r2SCAN + SOC + Boltzmann transport with a constant mean free path predicts that 3C-Ag (at the r2SCAN equilibrium geometry) (remark: the same calculation in r2SCAN missed its lab check) has an ordinary Hall coefficient R<sub>0</sub> in the weak-field limit at 295 K (negative for electron-like carriers) of -0.710 ×10⁻¹⁰ m³/C.
BEEF-vdW on rev-vdW-DF2 geometries predicts that an ordered monolayer of the thiol C7H8S (R-SH → RS* + H*, R = benzyl, H* on a surface anion) on adsorbate-free monoclinic HfO<sub>2</sub>(-111) surface (2.29 molecules/nm², 1 per cell) (remark: this kind of calculation missed its lab check; such changes were mostly too negative) has a surface-dipole contribution to the work function change on coating (vacuum-level step, no band bending) of -0.51 eV.
HSE06 on r2SCAN geometries predicts that an In atom (bonded to 5 O; 3.97 Å from the defect) at an O vacancy (charge +2; the missing O was bonded to 3 In and 1 Ga; nearest metals Ga at 2.1 Å, In at 2.2 Å, In at 2.6 Å, In at 2.6 Å and Ga at 3.3 Å) in a-In-Ga-O (cation ratio In:Ga = 2:1) (remark: such values missed their lab check, which had only other elements; a learned potential made the glass) has a ¹¹⁵In quadrupolar coupling constant C_Q of 155 MHz.
PBE0-D3(BJ)//ωB97X-D3(BJ) predicts that the gas-phase dissociation AsCl2(SH) → AsCl2 + SH (remark: not checked against measurements) has a 0 K bond dissociation energy of 2.49 eV.
HSE06 (partly with r2SCAN force constants) + T-matrix predicts that a substitutional Ge dopant (GeSi) in diamond cubic Si (charge state q = 0) (remark: not checked against measurements) has a phonon-scattering resonance frequency f<sub>res</sub> of 3.3 THz.
scalar-relativistic PBE0 gives an isolated neutral Ge–Hf atom pair (state: lowest found, energy reference: free atoms) (remark: not checked against measurements; lacks spin-orbit coupling, which matters here) an interaction energy at a separation of 1 Å of 174.9 eV, an interaction energy at a separation of 1.1 Å of 111.0 eV, an interaction energy at a separation of 1.2 Å of 70.61 eV, an interaction energy at a separation of 1.3 Å of 45.16 eV, an interaction energy at a separation of 1.4 Å of 28.78 eV and an interaction energy at a separation of 1.5 Å of 18.08 eV.
scalar-relativistic LDA predicts that an isolated neutral Y–Hg atom pair (lowest-lying state found, central collision (b = 0), energy in the centre-of-mass frame) (remark: not checked against measurements) has a distance of closest approach at 1 eV of 2.285 Å, a distance of closest approach at 3 eV of 2.086 Å, a distance of closest approach at 10 eV of 1.803 Å, a distance of closest approach at 30 eV of 1.522 Å, a distance of closest approach at 100 eV of 1.222 Å and a distance of closest approach at 300 eV of 0.971 Å.
r²SCAN gives substitutional Ir on the Hf site in amorphous Hf<sub>41</sub>Si<sub>11</sub>N<sub>48</sub> (averaged over sites) (remark: not checked against measurements; a learned potential made the glass; some hops don't start from their lowest state; sites were chosen for an easy hop of the host's atom) an E<sub>m</sub> (hop into adjacent Hf vacancy) of 1.02 eV.